Hf2ZrGe2 (P4/mbm), (211) surface by r²SCAN => surface energy σ 1.82 J/m²